## the reaction SiCH3* → CH3* + Si* on Si-terminated C54-TiSi2(111)
optB88-vdW//rev-vdW-DF2 results
remark: not checked against measurements; the surface itself rearranges
ΔEr (each adsorbed species calculated separately): 0.30 eV

## clean W(110), reaction MoOCl4 → MoOCl3* + Cl* at a full inhibitor layer of bis(dimethylamino)dimethylsilane (bound by SiMe2(NMe2)2 → SiC4H12N* + C2H6N*; 1.3 per nm²), 1.48 nm² cell
rev-vdW-DF2//r2SCAN+rVV10 results
remark: not checked against measurements; other bonds change too
energy of the adsorbed products relative to the separated reactants: -4.71 eV

## the reaction NHNH* → NHN* + H* on Cu(111)
r2SCAN+rVV10//rev-vdW-DF2 results
remark: not checked against measurements
ΔEr (each adsorbed species calculated separately): 0.41 eV

## surface reaction CH3CH2CH2CH2_ads → CH3CH2CHCH2_ads + H_ads on single-crystal Ru(0001)
RPBE//rev-vdW-DF2 results
remark: not checked against measurements
ΔEr (each adsorbed species calculated separately): -0.34 eV

## surface reaction CH3CHCH2_ads → CH3CHCH_ads + H_ads on single-crystal Mo(110)
rev-vdW-DF2 results
remark: not checked against measurements
ΔEr (each adsorbed species calculated separately): -0.51 eV

## SiHCH3(a) → SiCH3(a) + H(a) on CoSi2(110)-Co/Si
rev-vdW-DF2 results
remark: not checked against measurements
ΔEr (each adsorbed species calculated separately): -0.33 eV

## Si(001) 2×1 surface with the first layer replaced by Ge, without co-adsorbates, reaction H* + H* → H2(g) (recombinative desorption) at neighbouring atoms of two dimers in one row (Ge-H and Ge-H), 2.36 nm² cell
RPBE//r2SCAN+rVV10 results
remark: not checked against measurements; a state with two lone dangling bonds may have a lower, spin-polarized form
ΔE to the non-interacting products (reaction energy): 0.31 eV
E_rxn, adsorbed final state, no desorption: 0.34 eV
desorption energy of the gaseous product: -0.03 eV

## reaction Ru(CH3C(O)CC(CH3)O)* → Ru* + CH3C(O)CC(CH3)O* on Ru/Si-terminated CsCl-type RuSi(110)
RPBE//rev-vdW-DF2 results
remark: this method puts whole depositions too far uphill
ΔEr (each adsorbed species calculated separately): 0.32 eV

## otherwise clean silicon (001)-(2×1) surface, reaction CH3* + H* → CH4(g) (recombinative desorption) at neighbouring atoms of two dimers in one row (Si-CH3 and Si-H), 2.36 nm² cell
rev-vdW-DF2//r2SCAN+rVV10 results
remark: not checked against measurements
ΔE to the non-interacting products (reaction energy): 1.35 eV
E_rxn, adsorbed final state, no desorption: 1.18 eV
desorption energy of the gaseous product: 0.16 eV

## the reaction CH3CHC* → CH2CHC* + H* on Al-terminated Al3Ta(110)
rev-vdW-DF2 results
remark: not checked against measurements
ΔEr (each adsorbed species calculated separately): 0.62 eV

## *Mo(NH)F2 → *Mo(HF)NF on β-Mo2N(001) (Mo/N termination)
RPBE//rev-vdW-DF2 results
remark: this method puts whole depositions too far uphill
ΔEr (each adsorbed species calculated separately): 1.85 eV

## reaction Ir(acac)2* + O* → Ir(acac)* + CH3C(O)2CHC(CH3)O* on Ir(211), acac: acetylacetonate
RPBE//rev-vdW-DF2 results
remark: this method puts whole depositions too far uphill
ΔEr (each adsorbed species calculated separately): 0.60 eV